Calculated properties

Nb2CuCS2 [P3m1, no. 156], -1.5% biaxial strain parallel to (11-20), zero out-of-plane strain by PBEsol+DMFT => long-time d-shell moment in the paramagnet (maximum over sites) 0.060 μB, maximum equal-time d-shell moment 1.673 μB, quasiparticle mass renormalization 1.064
ordered In0.75Al0.25N [R3m, no. 160] by PBEsol => formation energy -0.27 eV/atom
Ba6SrCa2Zn3 [Cmm2, no. 35], (001)-plane biaxial strain: -1.5% by r2SCAN => DOS near E_F (about ±0.4 eV) 1.107 states/eV per atom, strain energy per atom 1.819 meV atom⁻¹, mean in-plane stress (negative in compression) -0.500 GPa
RuSn [P63/mmc] by BEEF-vdW => lowest ω_opt(Γ) (< 0 if imaginary) 111.2 cm-1
TlInMo2O8 [P-3m1, no. 164] by HSE06 => computed E_g^dir 5.843 eV
InB3P2Sb2 [P3m1, no. 156] by r²SCAN+D3(BJ)-ATM => formation energy 0.20 eV/atom
RbMgSb [P4/nmm, no. 129], under an applied pressure of 1.5 GPa by PBEsol => lowest ω_opt(Γ) (< 0 if imaginary) 65.24 cm-1
Hf2SnSiO8 [I-4m2, no. 119] by MACE-MPA-0 (machine-learned potential) => θ_D from elastic constants 395.9 K
Tl3TeCl [C2/m, no. 12] by r²SCAN+rVV10 => formation energy -0.60 eV/atom
CsRbCaCl4 [I4mm, no. 107], (001)-plane biaxial strain: -1.2% by PBEsol => strain energy per atom 1.450 meV atom⁻¹, mean in-plane stress (negative in compression) -0.595 GPa
TiZrSn2P2 [P4mm] by PBEsol => average volume per atom 19.3 Å3/atom
VRh2Pt [Ama2, no. 40] by vdW-DF3-opt2 => DOS near E_F (about ±0.2 eV) 0.785 states/eV per atom
Ga2Al2As3Sb [Cmm2, no. 35] by PET-OMAD-S (machine-learned potential) => average volume per atom 24.3 Å3/atom
TiNb5C3 [P31m, no. 157] by r2SCAN => average volume per atom 13.9 Å3/atom
Ag2HgGeSSe3 [Cm, no. 8] by r2SCAN => lowest ω_opt(Γ) (< 0 if imaginary) 17.88 cm-1
CaP [P-6m2, no. 187] by PET-OMat-S (machine-learned potential) => formation energy -1.07 eV/atom
NiCN2 [R-3m], -4.5% biaxial strain in the (0001) plane, other dimensions held by r²SCAN+rVV10 => largest atomic spin magnetic moment 1.439 μB, strain energy per atom 34.76 meV atom⁻¹, mean in-plane stress (negative in compression) -14.04 GPa
FeI4 [Cmmm] by LDA => computed electronic band gap 0.00 eV
Rb2LaYO4 [P2/m, no. 10] by LDA => directionally averaged hole effective mass (harmonic mean) 1.026 m0, arithmetic mean of the Voigt and Reuss shear moduli 45.94 GPa, Young's modulus (Voigt–Reuss–Hill average) 117.3 GPa, highest Γ-point phonon frequency of the simulation cell 486.1 cm-1, ν_VRH 0.276, aggregate compressional wave velocity V_P 5.185 km s⁻¹
Ti3Sn [Pm-3m, no. 221], +1% strain applied along the [111] axis by PBEsol (remark: doubtful) => Fermi velocity averaged over the Fermi surface 1.897 10⁵ m/s
PbZnCd2Se2Te2 [Cm, no. 8] by PET-OMAD-S (machine-learned potential) => bulk modulus K 35 GPa
AgErTe2 [R-3m, no. 166] by MACE-MPA-0 (machine-learned potential) => elastic stiffness coefficient c44 2.93 GPa, ν_VRH 0.400
Sc3Se2S2 [C2/m, no. 12], (001)-plane biaxial strain: +2% by MACE-MPA-0 (machine-learned potential) => average volume per atom 22.0 Å3/atom
KSr2O6I [R-3, no. 148] by MN15 => computed E_g^dir 6.886 eV
Ba3Cu2AgO6 [C2/m, no. 12] by r2SCAN => average distance between Cu and its 4 nearest neighbours 1.951 angstrom, average distance between Ag and its 4 nearest neighbours 2.226 angstrom
Ba2InGaO5 [Ima2, no. 46] by PBEsol => a-axis lattice constant 15.45 angstrom, length of lattice vector b 6.115 angstrom, lattice constant c 5.913 angstrom, density 6.412 g/cm^3, average nearest-neighbor distance 2.105 angstrom, average distance between Ga and its 4 nearest neighbours 1.848 angstrom
SnPb2S2I2 [C2/m, no. 12] by r2SCAN => directionally averaged hole effective mass (harmonic mean) 0.307 m0, highest Γ-point phonon frequency of the simulation cell 226.9 cm-1, excess enthalpy over a mechanical mixture of C2/m Pb3S2I2 and C2/m Sn3S2I2 9.947 meV atom⁻¹
K2AcSbSe4 [P2/m, no. 10] by PBEsol (remark: doubtful) => electron effective mass 0.28 m0
Zr6AgIn [Pm-3, no. 200] by PBEsol (remark: without LO-TO splitting) => top zone-centre optical mode 243 cm-1
ZrRhPt [P63/mmc, no. 194] by vdW-DF-cx => average volume per atom 16.3 Å3/atom
Sr2AlTaO6 [I4/m, no. 87] by HLE16 => electron effective mass 1.17 m0
Kr [Pm-3n, no. 223], under an applied pressure of 3 GPa by HSE06+D3 => lowest ω_opt(Γ) (< 0 if imaginary) 32.02 cm-1